DFT results

r2SCAN meta-GGA gives BaMgAg (space group Pnma) a calculated energy gap of 0.00 eV.

r²SCAN+rVV10 predicts that 1T-TiSeS has an imaginary part of the interband dielectric function at 3 eV of 6.5 and an imaginary part of the interband dielectric function at 5 eV of 9.4.

r2SCAN meta-GGA gives Co2IrSb6 (space group P-31m) a Fermi-level density of states g(EF) in the presence of SOC of 0.49 per eV per atom.

r2SCAN meta-GGA gives MnFeB (space group Pmma) a μ_0M_s of 1.96 T and a spin polarization ratio at the Fermi level of -12 %.

r2SCAN meta-GGA predicts that Ru2CrGe (space group P4/mmm) has a λ at the reflectance dip of 410 nm and a dip reflectance of 51 %.

HSE06 hybrid DFT predicts that Y2Bi2O (space group C2/m) has a calculated energy gap of 0.00 eV.

r2SCAN meta-GGA predicts that Na2HgGaF8 (space group Cmmm) has an energy offset ΔE to the next same-spin valence band of 0.00 eV.

r2SCAN meta-GGA predicts that K2HfTeO6 (space group Fm-3m) has a calculated smallest direct gap including spin–orbit coupling (SOC) of 3.27 eV.

HSE06 hybrid DFT gives Sc2H4S (space group R-3m) a calculated energy gap of 0.25 eV.

r2SCAN meta-GGA gives Zr4Re2N (space group Fd-3m) an E_f of -0.73 eV per atom.

r2SCAN meta-GGA gives BaZnSbF (space group P4/nmm) a modulus of rigidity (G) of 19.9 GPa, a Young's modulus (Y) of 52.3 GPa, a Poisson's ratio ν of 0.31, a density of 5.89 g/cc, a bulk modulus (K) of 45.6 GPa and a universal anisotropy of 0.69.

r2SCAN meta-GGA gives Ca2Rh2Al (space group Immm) a Bader volume averaged over Ca sites of 14.1 Å3, a Bader volume averaged over Rh sites of 31.1 Å3 and a Bader volume averaged over Al sites of 11.9 Å3.